Simulation summary

compound	space group	system	functional	remark	result
cuprite Cu2O	-	Na-H pair (Na_Cu–H_i), most favourable atomic arrangement for each defect charge	HSE	not checked against measurements	relaxation volume (charge 0) 9.8 Å³
monoclinic HfO2	P21/c	Sr on Hf's site next to W on Hf's site, in its lowest form at each charge	r²SCAN	not checked against measurements	relaxation volume (charge -2, Fermi level at the valence band top) 13.5 Å³; relaxation volume (charge -2, Fermi level at the conduction band bottom) 11.8 Å³
ZrSiO4	I41/amd	interstitial Fe, in the lowest form on its migration path	r²SCAN	not checked against measurements	relaxation volume (charge +3, Fermi level at the valence band top) 12.2 Å³; relaxation volume (charge +3, Fermi level at the conduction band bottom) 25.4 Å³
α-Al2O3	R-3c	C on O's site next to Ge on Al's site, in its lowest form at each charge	HSE	not checked against measurements	relaxation volume (charge +1, Fermi level at the valence band top) 6.8 Å³; relaxation volume (charge +1, Fermi level at the conduction band bottom) 15.0 Å³
wurtzite BeO	P63mc	F on O's site next to a vacancy of O, in its lowest form at each charge	DD-r2SCAN	not checked against measurements	relaxation volume (charge -1, Fermi level at the valence band top) 4.4 Å³; relaxation volume (charge -1, Fermi level at the conduction band bottom) -3.7 Å³; slope of the formation energy with tensile biaxial strain in the (001) plane (charge -1, Fermi level at the valence band top) 44 meV/%; slope of the formation energy with tensile strain under uniaxial stress along [100] (charge -1, Fermi level at the valence band top, minimum over orientations) 16 meV/%; slope of the formation energy with tensile strain under uniaxial stress along [100] (charge -1, Fermi level at the valence band top, maximum over orientations) 17 meV/%
ordered Hf0.5Zr0.5O2	Pc, No. 7	Ga-H pair (Ga_Hf–H_i), ordered alloy, ground-state structure in each charge state	r²SCAN	not checked against measurements	relaxation volume (charge 0) 1.2 Å³; slope of the formation energy with tensile biaxial strain in the (001) plane (charge 0) 1 meV/%; slope of the formation energy with tensile strain under uniaxial stress along [100] (charge 0) -58 meV/%
β-Ga2O3	C2/m, No. 12	Hf-Li pair (Hf_Ga–Li_Ga), most favourable atomic arrangement for each defect charge	HSEsol	not checked against measurements	relaxation volume (charge 0) 10.1 Å³
tetragonal Ti2N	P42/mnm, No. 136	one He atom captured by the N monovacancy, He coordinated by 4 Ti	r²SCAN	rough, from a coarse k-mesh	relaxation volume 3.4 Å³